Calculated properties

| Compound | Space group | Case | Method | Remark | Result | experiment |
|---|---|---|---|---|---|---|
| AgPd₂Sc₂ | P4/mbm, no. 127 | (100) face, t_film = 7.3 Å | r²SCAN | - | work function 3.33 eV | - |
| Al₁₆Rh₇Ti₆ | Fm3̄m, no. 225 | Cu_{Rh} defect (site 1 of 2), 1/7 substitution | r²SCAN | - | substitution energy 1.50 eV | - |
| NbTa₆ | C2/m, no. 12 | - | r²SCAN | - | volume 18.0 Å³/atom | - |
| TcKCl₃ | Cc, no. 9 | - | r2SCAN50 | - | calculated widest gap near the Fermi level 6.710 eV; calculated gap between filled and empty levels 6.710 eV | - |
| ZnCu₃Ni₄ | I4/mmm, no. 139 | (100) face, t_film = 5.9 Å | r²SCAN | doubtful | density of states within about 0.2 eV of the Fermi level 1.413 states/eV per atom | - |
| Hf₅Se₈ | C2/m, no. 12 | - | OFR2 | doubtful: it includes the strain energy of another functional's geometry | energy of formation -1.39 eV/atom | - |
| Bi₃SbTe₂ | C2/c, no. 15 | - | HSE | doubtful: it includes the strain energy of another functional's geometry | energy of formation -0.02 eV/atom | - |
| Co₂BaP₂O₈ | P3̄, no. 147 | V_{P}× defect, 39 atoms/cell | DD-RSH-CAM | - | calculated widest gap near the Fermi level 4.473 eV; calculated gap between filled and empty levels 4.473 eV; net spin moment of the cell 23 μB; largest spin moment on one atom 3.152 μB | - |
| IrF₄ (iridium tetrafluoride) | Fdd2, no. 43 | (100) face, t_film = 9.4 Å | r²SCAN | - | electron affinity 7.06 eV | - |
| GaNi₃Mn | C2/c, no. 15 | - | SOGGA | - | density of states within about 0.2 eV of the Fermi level 0.752 states/eV per atom; spin polarisation near the Fermi level 0.54 %; largest spin moment on one atom 2.976 μB | - |
| ScZnSn | Pnma | neutral Sn vacancy, 24-atom cell, from the pure elements | HSE | doubtful: it includes the strain energy of another functional's geometry | defect formation energy 1.15 eV | - |
| rhombohedral arsenic | - | 2D sheet, N = 4 layers | r2SCAN+D3(BJ) | - | work function 4.31 eV | As (R-3m): work function = 3.75 eV (polycrystal, not well substantiated, photoelectric) |